crystal  space group  system  theory  remark  result
sinoite (Si2ON2)  -  Fe at an interstitial site (Fe_i)  DD-RSH-CAM  a lower state may be missing; less sure for a partly filled d or f shell; the host's gap may be too wide; this method missed its lab check  E(+2/+1) - E_VBM 4.30 eV; E_CBM - E(+2/+1) 3.81 eV; E(+1/-1) - E_VBM 6.11 eV; E_CBM - E(+1/-1) 2.00 eV; E(-1/-2) - E_VBM 7.30 eV; E_CBM - E(-1/-2) 0.81 eV
otherwise H-covered Ge(001)-2×1  -  reaction SiHCl3(g) → SiCl3* + H* (dissociative adsorption) at the two atoms of one dimer (bare Ge and bare Ge), 2.56 nm² cell  rev-vdW-DF2//r²SCAN+rVV10  not checked against measurements  binding energy before reaction (negative if bound) -0.37 eV; energy of the product relative to the separated reactants -1.51 eV
H/Si(001)-(2×1) with ε∥ = +1.5%  -  reaction C (second layer) + Si (top layer) → C (top layer) + Si (second layer) (direct exchange between the top two layers; the two bonded atoms swap places directly, with no adatom or vacancy to help), slab model with a 2.44 nm² lateral cell  HSE06-D3(BJ)//r²SCAN+rVV10 with a ωB97M-V cluster correction  not checked against measurements  E_rxn -0.49 eV
dehydrated amorphous SiO2 surface exposing strained silicon atoms and bearing 1.4 free OH groups per square nanometer  -  C atom (in C2H6Al; bonded to 3 H and Al; one of 2 alike) of reacted AlMe3 (split into C2H6Al (on O) and CH3 (on Si)), at a coverage of 0.69/nm²  r²SCAN+rVV10  one small patch, and a learned potential made the glass; the surface is metastable, as it has a lower form; other products may be lower  C-H bond length (min) 1.09 angstrom; d_max(C–H) 1.10 angstrom; d(C–Al) 1.95 angstrom; height above the topmost non-hydrogen atom of the adsorbate-free surface 1.2 angstrom
Ag-for-Ti substitution in amorphous Ti35Al15N50  -  averaged over sites  PBEsol on r²SCAN geometries  not checked against measurements; a learned potential made the glass  E_sub with μ_Ag and μ_Ti set to the bulk elements 3.79 eV
process 1/4 Ta4F20 (solid) → TaF5 (gas)  -  C2/m phase, molecular solid, 1 formula unit in each primitive cell  rev-vdW-DF2  this method missed its lab check on differences between like compounds; this functional's sublimation energies depend on the pseudopotentials  static sublimation energy without vibrational contributions 94.8 kJ/mol; enthalpy change on sublimation at 298 K 90.1 kJ/mol
substitutional hydrogen on an oxygen site, H_O, in amorphous indium gallium zinc oxide (In:Ga:Zn = 5:1:3)  -  -  HISS  a learned potential made the glass; not checked against measurements; leaves out sites that trap nothing; some of its traps are shallow in r2SCAN, and may ionise in a larger cell  standard deviation over sites of the Fermi level at which charge states +1 and -1 have equal formation energy 0.29 eV; standard deviation among sites of the charge-state transition level (+1/-1), after any energetically downhill hop in either charge state 0.31 eV
the gas-phase reaction Ta(CH3)3Cl2 → Ta(CH3)2Cl2 + CH3  -  -  a collision-limit estimate on CCSD(T)//PBE0-D3(BJ) with Lindemann falloff  not checked against measurements  log10 of an upper bound on the rate constant in s⁻¹ at 300 °C, in 100 Pa of N2 -3.5
WC  P-6m2, hexagonal  unsupported Ø 0.46 nm nanowire with [10-10] axial orientation, made, 8 atoms per unit cell, composition W4C4  r2SCAN  partly reconstructed from the ideal cut  broadened density of states at the Fermi level (EF in the band gap) 0.000 states/(eV atom)
(10-14) MnCl2  -  reaction Mn* + TMEDA(g) → Mn(TMEDA)* (TMEDA = tetramethylethylenediamine) at a top Mn atom (originally bonded to 5 Cl), periodic surface cell, 1.58 nm² in area  ωB97M-V//r²SCAN+rVV10  not checked against measurements  reaction energy ΔE for taking up the ligand -1.81 eV
a-In2O3  -  In atom (bonded to 5 O; to 6 O without the defect; 2.07 Å from the defect) at an O vacancy (charge 0; the missing O was bonded to 4 In; nearest metals In at 1.6 Å, In at 2.1 Å, In at 2.1 Å and In at 2.7 Å)  r2SCAN  such values missed their lab check, which had only other elements; a learned potential made the glass; it may ionize in a larger cell  ¹¹⁵In quadrupolar coupling constant C_Q -140 MHz; EFG tensor asymmetry 0.10
an antiparallel bilayer of HfSe2 on ZrSe2 in AbC AcB stacking  -  sites lettered from the bottom, anions in capitals, strained to a common lattice  r²SCAN+rVV10  not checked against measurements  vertical separation between the closest atomic planes of neighboring layers 3.178 angstrom; ΔV (top vacuum − bottom vacuum) 88.5 mV; interlayer shear mode of rigid layers 12.7 cm^-1; interlayer breathing mode of rigid layers 28.6 cm^-1; areal density of electrons transferred from the bottom to the top layer -2.12 ×10¹² cm⁻²